{"compound": "amorphous Ga-Zn-O with Ga:Zn = 2:1", "system": "Ga atom (bonded to 4 O at 1.81 to 1.90 Å) (the lower in coupling of 2 such), defect-free, melt-quenched sample 4", "method": "r²SCAN with semicore states", "remark": "such values missed their lab check; a learned potential made the glass", "quadrupole interaction constant C_Q of the ⁷¹Ga nucleus [MHz]": -16.8}
{"compound": "bond-breaking step MoO2Br2* → MoO2Br* + Br* on bromine-precovered molybdenum (321), 6.3 Br nm⁻²", "system": "slab area 1.11 × 10⁻¹⁴ cm² per cell", "method": "harmonic transition-state theory on RPBE//rev-vdW-DF2", "remark": "the saddle has no imaginary mode on a rigid slab; the layer rearranges into a higher form than its reference, and a lower one may exist; may be too fast, as any rise to the separated fragments isn't counted", "log10 of the reactive sticking coefficient at 300 °C, neglecting site blocking by the layer": -3.0}
{"compound": "gas-phase dissociative electron attachment e⁻ + BMe2(OPh) → BMe2⁻ + OPh", "method": "ωB97M-V//ωB97X-D3(BJ)", "remark": "not checked against measurements", "thermochemical reaction threshold ΔE(0 K) [eV]": 5.05}
{"compound": "α-cristobalite SiO2(101) surface with 4.9 single silanol groups/nm²", "system": "reaction O-H* + SnMe4 → O-SnMe3* + CH4 (first ligand exchange), simulation box cross-sectional area: 1.63 nm2", "method": "transition-state theory on HSE06-D3(BJ)//r²SCAN+rVV10 with a CCSD(T) cluster correction", "remark": "r2SCAN+rVV10 missed its lab check on barriers", "log10 of the rate constant (s⁻¹) for reaction from the adsorbed state at 100 °C": -5.7, "log10 of the rate constant (s⁻¹) for reaction from the adsorbed state at 200 °C": -2.0, "log10 of the rate constant (s⁻¹) for reaction from the adsorbed state at 300 °C": 0.4, "log10 of the rate constant (s⁻¹) for reaction from the adsorbed state at 400 °C": 2.0}
{"compound": "amorphous SiOₓ with x = 1.5 (modelled as Si44O66)", "system": "reaction Si-Si + HCl → Si-Cl + H-Si of one molecule with one Si-Si bond, at one 2.42 Å bond picked for a low product, with the attacked Si bonded to 2 O and 2 Si, and the leaving Si to 2 O and 2 Si at angles of 102°, 111° and 117° to the bond", "method": "PBE0-D3(BJ) on r²SCAN+rVV10 geometries", "remark": "the glass is a bond-switching model", "computed Eg(Γ) before the molecule arrives [eV]": 4.65, "computed HOMO–LUMO gap of the reactant-complex cell at Γ [eV]": 4.67, "computed supercell band gap at Γ in the product state [eV]": 4.88}
{"compound": "elementary step CH3CH2I* ⟶ C2H5* + I* on a Ru(0001) surface precovered with 2,4-dimethylpentadienyl (C7H11) at 1.3 nm⁻²", "system": "1.59 nm² cell, dmpd: 2,4-dimethylpentadienyl", "method": "rev-vdW-DF2", "remark": "this method missed its lab check on clean surfaces' barriers; any barrier to entering the layer is left out; further bonds break past the saddle", "ETS − E(gas-phase reactant) [eV]": -1.10}
{"compound": "unsupported (001) nanosheet comprising 6 cationic layers of antipolar Pbca-ZrO2", "system": "indexed with a = 10.1 Å, b = 5.3 Å, c = 5.1 Å, 2 × (O → NH) per 53 Å² on each surface", "method": "r²SCAN+rVV10", "remark": "the same calculation in HSE06 missed its lab check; sensitive to the arrangement of H; the k-mesh can miss a band edge", "ionization energy from the bulk VBM averaged over both surfaces [eV]": 7.07}
{"compound": "the reactant complex of the gas-phase protolysis Ta(CH3)3Cl2 + HCl → Ta(CH3)2Cl3 + CH4", "system": "singlet", "method": "ωB97X-D3(BJ)", "H–C separation for the bond created by the reaction [Å]": 3.36, "bond order (Mayer) of the H–C bond formed on going from reactants to products": 0.00}
{"compound": "cathodic half-reaction [TiF6]²⁻ + e⁻ → [TiF6]³⁻ in aqueous medium", "method": "ωB97M-V/SMD//B3LYP-D4 with 12 explicit outer waters", "remark": "the method's mean absolute error on like measurements is 0.19 V", "standard-state reduction potential referenced to SHE [V]": -0.64}
{"compound": "H2* dissociation to 2 H* on Al3Sc(111) (Al/Sc termination, 4.3 N(CH3)2/nm² precoverage)", "system": "slab area 1.16 × 10⁻¹⁴ cm² per cell", "method": "harmonic transition-state theory on r²SCAN+rVV10//rev-vdW-DF2", "remark": "the same calculation in rev-vdW-DF2 missed its lab check on clean surfaces' barriers", "decadic logarithm of the forward rate coefficient in s⁻¹ at 200 °C": 8.4, "decadic logarithm of the forward rate coefficient in s⁻¹ at 300 °C": 9.1, "decadic logarithm of the forward rate coefficient in s⁻¹ at 400 °C": 9.6, "300 °C reverse rate constant per site at unit coverages, log10(k/s⁻¹)": 5.8, "log10 of the reactive sticking coefficient at 300 °C, neglecting site blocking by the layer": -2.8}
{"compound": "transition state for diffusion of B into the Al-terminated γ-TiAl(110) surface", "system": "indices of the four-atom cell, 1.5 B atoms/nm², between its most stable site up to 2.15 Å deep and that 2.15 to 5 Å deep", "method": "rev-vdW-DF2", "remark": "a whole plane shifted sideways, so it may depend on the slab's size", "B height above the topmost atoms of the clean surface [Å]": -4.84, "d_min(B–Al) [Å]": 1.96, "d_min(B–Ti) [Å]": 1.99, "B Bader charge [e]": -2.30}
{"compound": "monoclinic gallia", "system": "substitutional selenium impurity at the oxygen site (SeO), 3-coordinated O site (2 octahedral Ga neighbours), q = +2, off-center Se", "method": "HSE06 hybrid DFT", "distance r(Se–Ga) to the 3rd nearest of the Ga atoms adjacent to Se or to its site before relaxation [Å]": 2.69, "radial force constant for the 3rd shortest Se–Ga contact (counting Ga atoms neighbouring Se or its unrelaxed site) [eV/Å²]": 2.6}